Computed values

compound  symmetry  system  method  remark  bulk modulus B<sub>0</sub> [GPa]
Sn<sub>2</sub>Cd<sub>4</sub>S<sub>3</sub>Se<sub>3</sub>  No. 8  -  PBEsol  -  67
GaPdHf  No. 189  -  MACE-MPA-0 (machine-learned potential)  doubtful: it relaxed to a cell whose proportions differ from the given one's by over 8%  147
Zn<sub>2</sub>Si<sub>2</sub>P<sub>3</sub>Sb  No. 5  -  PET-OMat-S (machine-learned potential)  -  72
Ag<sub>5</sub>LaSe<sub>4</sub>  No. 12  -  PET-OMAD-S (machine-learned potential)  -  45
Zn<sub>2</sub>Hg<sub>2</sub>CdS<sub>5</sub>  No. 160  -  Stillinger-Weber (force field)  -  81
HfPtGe  Pnma  on the lattice of WPtGe  r2SCAN  -  285
CaTa<sub>3</sub>N  No. 63  -  PBEsol  -  127
Y3PdNiCuAl3  P-6  -  HSE06  -  90
CdSiCl<sub>6</sub>  No. 148  -  HSE06  -  29
GaYCO  No. 166  on the lattice of YAlCO  PBEsol  -  170
Pd<sub>4</sub>PtCo<sub>4</sub>  No. 139  -  EAM (force field)  -  206
HfAg<sub>3</sub>NaTe<sub>4</sub>  No. 215  -  SevenNet-l3i5 (machine-learned potential)  -  28